When calcium tetraborate (CaB4O7) (Cmcm, orthorhombic) is calculated with r2SCAN, the bulk modulus K is 197 GPa. We ran PBEsol on Ti5WRe4 (P4/mmm, tetragonal) (pressurized to 4 GPa) and found that its bulk modulus K is 252 GPa. When BiGaO2S (P4mm, tetragonal) is calculated with MACE-MPA-0 (machine-learned potential), the bulk modulus K is 100 GPa. We ran MACE-MPA-0 (machine-learned potential) on cubic Laves phase NpOs2 and found that its bulk modulus K is 257 GPa. When Y3Ir3Sn (Cmcm, orthorhombic) is calculated with MACE-MPA-0 (machine-learned potential), the bulk modulus K is 109 GPa. We ran PET-MAD-S 1.6 (machine-learned potential) on LaAgAsF (P4/nmm, tetragonal) and found that its bulk modulus K is 81 GPa. We ran SevenNet-0 (machine-learned potential) on Rb2AgCuTe2 (P-6m2, hexagonal) (in the K2AgCuTe2 lattice) and found that its bulk modulus K is 32 GPa. When YCr2AlO6 (R3, rhombohedral) is calculated with HSE06, the bulk modulus K is 209 GPa. When PbO (Fm-3m) is calculated with PET-OMat-S (machine-learned potential), the bulk modulus K is 89 GPa. In experiments on PbO (phase not stated), the bulk modulus is 23.1 GPa. We ran PBEsol on Mn5Zn (Cmmm, orthorhombic) (in the Mn5Al lattice) and found that its bulk modulus K is 209 GPa. We ran PBEsol on EuMnAlIn2 (P4/mmm, tetragonal) and found that its bulk modulus K is 71 GPa. When BeZn4Se4Te (R3m, rhombohedral) is calculated with MACE-MPA-0+D3(BJ) (machine-learned potential), the bulk modulus K is 66 GPa. We ran PBEsol on Sr3CaO4 (Pm-3m) and found that its bulk modulus K is 98 GPa. We ran SevenNet-0 (machine-learned potential) on trilithium tantalate (Li3TaO4) (I-43m, cubic) and found that its bulk modulus K is 98 GPa. We ran SevenNet-l3i5 (machine-learned potential) on RePdO4 (P21/c) and found that its bulk modulus K is 118 GPa. We ran PET-OMat-S (machine-learned potential) on Ag5Al2 (I4/mmm, tetragonal) and found that its bulk modulus K is 90 GPa. When AlSe (P63mc) is calculated with PET-OMat-S+D3(BJ) (machine-learned potential), the bulk modulus K is 29 GPa. We ran PET-OMat-S (machine-learned potential) on ScGa2YN4 (Pmm2, orthorhombic) and found that its bulk modulus K is 134 GPa. When GaAl3P3As (R3m, rhombohedral) is calculated with GFN1-xTB (tight binding), the bulk modulus K is 68 GPa. When cubic double perovskite barium zinc tungstate is calculated with MACE-MPA-0 (machine-learned potential), the bulk modulus K is 113 GPa. When Mg4PdHg2 (R-3m, rhombohedral) is calculated with r2SCAN, the bulk modulus K is 60 GPa. We ran HISS on Ti4InC2O (P-6m2, hexagonal) and found that its bulk modulus K is 191 GPa. When hcp lanthanum metal is calculated with PBEsol, the bulk modulus K is 27 GPa. When La (hexagonal, P63/mmc) is measured, the bulk modulus is 28 GPa. When In3N2As (I-4m2, tetragonal) is calculated with r2SCAN, the bulk modulus K is 100 GPa.